Task: estimate the HSEsol result for Sc3C (No. 71).
Answer: calculated bandgap energy 0.00 eV

Q: What does r2SCAN+SOC give for MgLaZnIn(1 1 0) (No. 216) (10.2 Å thick)?
A: The calculated bandgap energy is 0.00 eV.

Q: What does HISS give for Sc6Sn2O (P-3m1)?
A: The calculated bandgap energy is 0.00 eV.

Q: What does HSE06 give for Ag5BiTe6 (No. 12)?
A: The calculated bandgap energy is 0.00 eV.

Q: What does HSE06 give for Ta4V4Fe3Co (No. 125) (remark: doubtful: the cell isn't fully relaxed)?
A: The calculated bandgap energy is 0.00 eV.

Task: estimate the r²SCAN result for Co4Pd5PtNi2 (No. 1).
Answer: calculated bandgap energy 0.00 eV

Q: What does r2SCAN+rVV10 give for In3Ga2As4Sb (No. 160)?
A: The calculated bandgap energy is 0.00 eV.

In the lab, bulk Ag3Sn (Pmmn) shows a band gap of 0 eV (a metal, no gap).
Q: What does HSE06 give for Ag3Sn(10-10) (No. 194) (10.3 Å thick)?
A: The calculated bandgap energy is 0.00 eV.